First-principles data

crystal & case & theory & remark & Bader charge on Sn at the site of attack [e] & Bader charge on the leaving O atom [e] \\
\hline
a-SnO2 & reaction Sn-O + H2O → Sn-OH + H-O of one molecule with one Sn-O bond, one 2.05 Å Sn–O bond, chosen for its low transition state, attacked Sn coordinated to 5 O, leaving O coordinated to 3 Sn, angles 106° and 126° to the bond, before the molecule is introduced & r2SCAN+rVV10 & a learned potential made the glass & 2.50 & -1.26 \\